{"compound": "amorphous Si3N4 surface with 4.3 NH2 nm⁻² and 4.3 NH nm⁻²", "system": "reaction N-H* + MoCl5 → N-MoCl4* + HCl at a full inhibitor layer of pinacolborane (bound by HBpin + H* → BC6H12O2* + H2; 1.7 per nm²), 1.16 nm² cell", "method": "r²SCAN+rVV10", "remark": "not checked against measurements; its edge-sharing tetrahedra may be unusually reactive; one patch of a glass that a learned potential made; the slab has a lower form", "transition-state energy (relative to the separated reactants) [eV]": 0.14, "activation barrier (from the adsorbed state) [eV]": 1.07, "shift of the transition-state energy by the inhibitor (inhibited less uninhibited surface, each at its best site) [eV]": 1.14}
{"compound": "OH-terminated amorphous SiO2 (4.1 OH nm⁻²)", "system": "reaction O-[C6H15Si]* + Hf(NMe2)4 → O-Hf(NMe2)3* + [C6H15Si]NMe2 (Hf(NMe2)4 = tetrakis(dimethylamido)hafnium) at a full inhibitor layer of butyl(dimethylamino)dimethylsilane (bound by SiMe2(nBu)(NMe2) + H* → SiC6H15* + C2H7N; 2.1 per nm²), less one molecule per cell,, 1.45 nm² cell", "method": "rev-vdW-DF2//r²SCAN+rVV10", "remark": "not checked against measurements; an unconfirmed saddle; one patch of a glass that a learned potential made; the slab has a lower form", "transition-state energy (relative to the separated reactants) [eV]": 1.07, "activation barrier (from the adsorbed state) [eV]": 2.09}
{"compound": "pristine W(110)", "system": "reaction [C2H5O]* + HfI4 → I* + [C2H5O]HfI3 at a full inhibitor layer of ethanol (bound by EtOH → C2H5O* + ½ H2; 6.7 per nm²), less one molecule per cell,, 1.48 nm² cell", "method": "optB88-vdW//r²SCAN+rVV10", "remark": "not checked against measurements; a lower path may exist; from a constrained structure, not a true saddle; the reference layer relaxed to a lower form; the top may be a constrained point on the way into the layer", "transition-state energy (relative to the separated reactants) [eV]": 1.45}
{"compound": "amorphous HfO2 with 6.7 OH per nm²", "system": "reaction [C4H9S]* + HfCp(NMe2)3 → NMe2* + [C4H9S]Hf(C5H5)(NMe2)2 (HfCp(NMe2)3 = (cyclopentadienyl)tris(dimethylamido)hafnium) at a full inhibitor layer of butanethiol (bound by BuSH + OH* → C4H9S* + H2O; 3.3 per nm²), 1.19 nm² cell", "method": "rev-vdW-DF2//r²SCAN+rVV10", "remark": "not checked against measurements; from a constrained structure, not a true saddle; one patch of a glass that a learned potential made", "transition-state energy (relative to the separated reactants) [eV]": 0.77, "activation barrier (from the adsorbed state) [eV]": 1.50}